Simulation summary

formula	symmetry	system	method	remark	result
CH3CH2O(a) → CH3CHO(a) + H(a) on the Mo(110) facet	-	-	rev-vdW-DF2	-	stretched C-H bond length in the TS geometry (bond breaking) 1.56 angstrom; absolute value of the transition-state imaginary frequency, frozen slab 948 cm⁻¹; net charge on the adsorbate at the saddle point (Bader partitioning) -0.81 e; ZPE difference between transition state and initial state -0.19 eV
a-SiO2 (4.1 OH/nm²)	-	MoO2Cl2 adsorbed on a full inhibitor layer of acetic acid (bound by AcOH + OH* → C2H3O2* + H2O; 3.4 per nm²), less one molecule per cell,, 1.45 nm² of surface per supercell	r2SCAN+rVV10	not checked against measurements; one patch of a glass that a learned potential made; the slab has a lower form	molecular adsorption energy (negative if bound) -0.84 eV
aqueous cleavage of the Si-O bond of Si(CH3)2-O in the ring Si(CH3)2O(SiH2O)2 (a cluster model of a low-k organosilicate) by OH⁻	-	3 added explicit waters, c(etchant) = 1 mol/L, along the associative path	r2SCAN-D4/SMD//B3LYP-D4	this method missed its lab check	overall free-energy barrier ΔG‡ (25 °C, largest climb from the reactants or any earlier minimum) 56.4 kJ mol⁻¹; log₁₀(k_TST/s⁻¹) per bond (25 °C, [etchant] = 1 M) 2.9
gaseous PtBr(CO)⁺	-	singlet, cation of: bromo(carbonyl)platinum	ωB97M-V//ωB97X-D3(BJ)	-	electronic energy of the triplet state with respect to the singlet state 0.26 eV
gas-phase reaction Sb(SH)3 → Sb(SH)2 + SH	-	-	a collision-limit estimate on r2SCAN-D4//PBE0-D3(BJ)	not checked against measurements	upper bound on log10(k∞/s⁻¹) at 200 °C -9.4; upper bound on log10(k∞/s⁻¹) at 300 °C -4.7; upper bound on log10(k∞/s⁻¹) at 400 °C -1.4
intermediate minimum on the potential energy surface for the gas-phase ligand exchange NbF5 + AlH(CH3)2 → NbHF4 + Al(CH3)2F	-	singlet state, old and new bonds both present	PW6B95-D3(BJ)//ωB97X-D3(BJ)	not checked against measurements	enthalpy relative to the separated reactants at 298 K -136.7 kJ mol⁻¹
the gas-phase reaction AsCl2(OtBu) → AsCl2 + OtBu	-	-	ωB97M-V//PBE0-D3(BJ)	not checked against measurements	bond dissociation enthalpy, ΔH_298 300.2 kJ mol⁻¹; Gibbs free energy of reaction at 298 K and 1 bar 245 kJ mol⁻¹; Gibbs free energy of reaction at 500 K and 1 bar 206 kJ mol⁻¹; Gibbs free energy of reaction at 700 K and 1 bar 167 kJ mol⁻¹
gaseous Al(OH)3	-	name: trihydroxoaluminium	ωB97M-V//ωB97X-D3(BJ)	not checked against measurements	IP_vert 11.86 eV; adiabatic ionization energy 10.94 eV
the aqueous oxidation of the Si-Si bond of SiH2-Si on an edge of a ten-atom cage cut from silicon and capped with H, as on a (100) face (a cluster model of silicon) by HO2⁻	-	3 further explicit waters, etchant at 1 mol/L, multistep oxidation	ωB97M-V/C-PCM//B3LYP-D4	this method missed its lab check	Gibbs free energy of the reactant complex relative to the separated reactants at 25 °C 25.2 kJ mol⁻¹; activation free energy from the separated reactants to the first transition state (Si–O bond formation) at 25 °C 31.0 kJ mol⁻¹; ΔGIM relative to the sum of the isolated reactants (adduct intermediate, T = 25 °C) 6.9 kJ mol⁻¹; G_rel of TS2 (Si–O formation, Si–Si and O–O scission, 25 °C, zero at isolated reactants) 39.0 kJ mol⁻¹; relative free energy of the product complex (PC) at 25 °C, with the sum of the isolated reactants set to zero -463.9 kJ mol⁻¹
CH3C(C)C on Ru(10-15)	-	-	optB88-vdW//rev-vdW-DF2	the same calculation in rev-vdW-DF2 missed its lab check	formation energy w.r.t. CH4(g) + H2(g) 3.48 eV
gas-phase silyl group transfer between TaBr5 and SiH4 producing Ta(SiH3)Br4 and HBr	-	-	ωB97X-D3(BJ)	-	bond length r(Ta–Br) (reactant 1, reacting bond) 2.46 angstrom; BO_Mayer(Ta–Br) of the reacting bond in reactant 1 1.15; q(Ta) (Hirshfeld, reactant 1) 0.48 e; r(H-Si) for the reacting bond of reactant 2 1.48 angstrom; Mayer bond order of the second reactant's reacting hydrogen–silicon bond 0.96
surface-fluorinated (-111)-oriented monoclinic HfO2 (fluorine areal density 18.3 nm⁻²)	-	surface F atom (bonded to 2 Hf; 1.1 Å below the adsorbate-free surface's top heavy atom; one of 2 alike) beside intact adsorbed aniline, adsorbate coverage of 0.76 per nm²	r2SCAN+rVV10	the surface is metastable, as it has a lower form; a bond of the surface opens	min. F-Hf bond distance 2.05 angstrom; d_max(F–Hf) 2.14 angstrom
freestanding ZrO2 membrane with (001) faces and 6 cation layers, derived from the polar oIII polymorph (Pca2_1)	-	polar direction [001], 1×2 periodicity, 2 each of OH⁻/H⁺ adsorbed on the positive/negative surface, 1 Zr-site Sr and 1 V_O, all per 53 Å² cell, dopants in the film's center	r2SCAN+rVV10	not checked against measurements; sensitive to the arrangement of H; its sign can depend on which middle layer the dopants took	doping-induced change in the vacuum level difference (positive polar surface minus negative polar surface) -1.40 eV
gas-phase dissociative ionization e⁻ + Zr(CH2SiMe3)Cl3 → Zr(CH2SiMe3)Cl2⁺ (rearranged) + Cl + 2 e⁻	-	-	PBE0-D3(BJ)//ωB97X-D3(BJ)	not checked against measurements	thermodynamic threshold energy at 0 K 10.95 eV
CaF2-type CoSi2	-	single-crystalline, (001) top surface, I ∥ [110], specularity parameter p = 0 at all surfaces	r2SCAN + a Boltzmann size-effect model	not checked against measurements; its bulk resistivity comes from a calculation that missed its lab check	resistivity at 295 K for a film thickness of 5 nm 17.0 micro-ohm cm; resistivity at 295 K for a film thickness of 10 nm 13.0 micro-ohm cm; resistivity at 295 K for a film thickness of 20 nm 10.9 micro-ohm cm
pseudomorphic Os overlayer on Pt(100)	-	-	RPBE	the same calculation in r2SCAN+rVV10 missed its lab check on wetting	incremental formation energy per atom of layer 1 vs. unstrained bulk metal (negative values indicate wetting) 1.28 eV; incremental formation energy per atom of layer 2 vs. unstrained bulk metal -0.27 eV; incremental formation energy per atom of layer 3 vs. unstrained bulk metal 0.47 eV; change in surface energy on adding the first monolayer, relative to the bulk metal 2.58 J m-2; −E_ads per atom for the first monolayer, relative to free atoms (positive = bound) 6.31 eV; energy per atom to bury the first monolayer beneath the top substrate layer -1.14 eV
short-circuited Al(001)/PbTiO3(001)/Al(001) capacitor with a tetragonal P4mm film	-	17 cation planes thick, ending in TiO2, fcc Al strained to fit the film, abrupt single-domain model	r2SCAN+rVV10	not checked against measurements	electrode ε2 (lower principal value, matched to film, tensile +) -2.6 %; principal strain ε_max of the electrode constrained to the film lattice (negative if compressive) -2.6 %
diamond (C)	-	Sr at a substitutional site (Sr_C), charge state -1, 1 unpaired electron, free-carrier scattering neglected, defect concentration 1 × 10²⁰ cm⁻³, T = 300 K, RTA	r2SCAN + T-matrix and Boltzmann transport	this method missed its lab check on dopants that give free carriers; leaves out scattering by the defect's spin or reorientation; its structure depends on the supercell's size	50% accumulation frequency of the lattice thermal conductivity 12 THz; phonon MFP at 50% thermal conductivity accumulation 120 nm
an isolated pair of neutral P and Cu atoms	-	lowest electronic state found, spin-unrestricted	scalar-relativistic r2SCAN	-	expectation value of the total spin-squared operator S² at r = 1.8 Å 2.01; expectation value of the total spin-squared operator S² at r = 2 Å 2.01
TiF4* + SiH3* -> TiF3* + SiH3F* on Si-terminated C54-TiSi2 (111)	-	-	harmonic transition-state theory on rev-vdW-DF2	this method missed its lab check on barriers; only an estimate, as no saddle converged	log10 k_fwd (s⁻¹ per site, unit coverages) at 200 °C 6.5; log10 k_fwd (s⁻¹ per site, unit coverages) at 300 °C 7.5; log10 k_fwd (s⁻¹ per site, unit coverages) at 400 °C 8.2; 300 °C reverse rate constant per site at unit coverages, log10(k/s⁻¹) 5.9
m-ZrO2(001) surface hydroxylated with 7.5 bridge-bonded OH per nm²	-	reaction O-H* + AlMe2Cl → O-AlMeCl* + CH4 (first ligand exchange), slab model with a 1.07 nm² lateral cell	r2SCAN+rVV10	-	R(H-C) in the transition-state geometry, new bond 1.29 angstrom; R(Al-O) in the transition-state geometry, new bond 1.76 angstrom; d(O–H) at the TS (bond cleaved) 1.37 angstrom; d(Al–C) at the TS (bond cleaved) 2.14 angstrom; minimum possible magnitude of the imaginary frequency at the saddle point 789 cm⁻¹
Cu	Fm-3m	Ru-B pair (Ru on Cu's site and interstitial B), 108-site supercell, 4.09 Å apart, sharing 1 host neighbour, B beside 6 Cu	PBEsol on rescaled r2SCAN geometries	not checked against measurements; the lone B has another site of nearly the same energy; may not be converged with the k-mesh	pair binding energy (positive when binding is favorable) 0.024 eV
EtCpH* on Ni(111)	-	EtCpH: 1-ethylcyclopentadiene	detailed balance with unit sticking on r2SCAN+rVV10//rev-vdW-DF2	the same calculation in rev-vdW-DF2 missed its lab check on binding energies	common logarithm of the desorption rate coefficient k_des in s⁻¹ at 200 °C -2.4; common logarithm of the desorption rate coefficient k_des in s⁻¹ at 300 °C 1.2; common logarithm of the desorption rate coefficient k_des in s⁻¹ at 400 °C 3.7
gas-phase dissociation SnCl(NMe2)2⁺ → SnCl(NMe2) + NMe2⁺	-	-	ωB97M-V//ωB97X-D3(BJ)	not checked against measurements; a ground state's spin is unsure; the ion is taken intact, though it has a lower isomer	reaction energy for dissociation at 0 K 2.51 eV
gaseous i-C3F7OCH3⁺	-	doublet, cation of: heptafluoroisopropyl methyl ether	ωB97X-D3(BJ)	-	d(C–C) 1.654 angstrom
rhombohedral perovskite LaAlO3	-	Al-site vacancy (V_Al), q = -3	r2SCAN meta-GGA	such values missed their lab check, which had only other elements	initial-state La 3d core-level binding-energy shift relative to the perfect crystal, averaged over 8 atoms 3.1 Å from the defect center -0.42 eV; initial-state Al 2p core-level binding-energy shift relative to the perfect crystal, averaged over 3 atoms 3.8 Å from the defect center -0.56 eV
IrO(EtCp) adsorbed on Ir(111)	-	-	rev-vdW-DF2	this method missed its lab check	reaction energy to form it from solid iridium and gaseous CH4, H2O and H2 6.52 eV
gas-phase reaction [Sb(OiPr)3]2 → 2 Sb(OiPr)3	-	-	ωB97M-V//PBE0-D3(BJ)	not checked against measurements	ΔH_diss at 298 K 65.0 kJ mol⁻¹; Gibbs free energy of reaction at 298 K and 1 bar 0.0 kJ mol⁻¹; Gibbs free energy of reaction at 500 K and 1 bar -47 kJ mol⁻¹; Gibbs free energy of reaction at 700 K and 1 bar -93 kJ mol⁻¹
C11b MoSi2(110) with a flat, clean surface	-	142 Å² surface cell	PBEsol + Boltzmann transport	the same calculation in r2SCAN missed its lab check on pure metals	diffuse scattering fraction 1 - p (0 for specular scattering) 0.000; ⟨Δρ·d⟩ per surface, average over current directions, thick film 0.00 μΩ cm nm; (ρ − ρ_bulk)·d per surface of a thick film, current parallel to [1-10] 0.00 μΩ cm nm; (ρ − ρ_bulk)·d per surface of a thick film, current parallel to [001] 0.00 μΩ cm nm; 1 - p, unrelaxed (0 for a specular surface) 0.000; thickness-normalised excess resistivity Δρ·d for one surface of a thick film, 100% diffuse scattering 80.69 μΩ cm nm
one added water molecule (whole or as two hydroxyls) in amorphous In-Ga-Zn oxide (In:Ga:Zn = 3:1:2)	-	at a site beside a void where it rests at charge 0 as two hydroxyls, with O bonded to Zn at 2.05 Å, In at 2.23 Å, In at 2.36 Å, and O bonded to In at 2.07 Å, In at 2.15 Å, Fermi level at the conduction band minimum, against water vapour	HISS	a learned potential made the glass; not checked against measurements, and a related check on crystals missed; without dispersion; one site in one model	formation energy in charge state 0 -0.85 eV
a CuInP2S6-type monolayer of CuInP2S6	-	at -4% biaxial strain, in a form with no polar shift, on the polar form's lattice	r2SCAN+rVV10	not checked against measurements	relative energy with respect to the polar structure 86.85 meV per 10-atom cell
β-Ga2O3	C2/m	vacancy–F defect pair (V_Ga–F_O), charge 0, spin 1, on the Ga site with 4 O at a mean 1.84 Å and the O site with 3 Ga at a mean 1.91 Å, about C1 symmetry, nucleus: Ga with 6 O at 1.92 to 2.10 Å, 1.98 Å from the atom with the most spin, mean of 2 alike	r2SCAN on HSE06 geometries	the isotropic part lacks core polarization; in a test radical the isotropic part was over 25% off the all-electron value	isotropic hf interaction constant a of ⁶⁹Ga -44.3 MHz; anisotropic part (A∥ − a_iso)/2 of the ⁶⁹Ga hyperfine interaction -0.47 MHz